r2SCAN meta-GGA predicts that Pt at the Au position (site 3 of 4) in Pd₃Au₇ in C2/m (14.3% Pt doping) has a unit-cell edge length a of 14.50 Å, a length of lattice vector b of 4.024 Å, a unit-cell edge length c of 5.748 Å, an average of the 12 shortest interatomic distances from the doping site of 2.841 Å and a volumetric strain based on volume per atom of -1.363 %.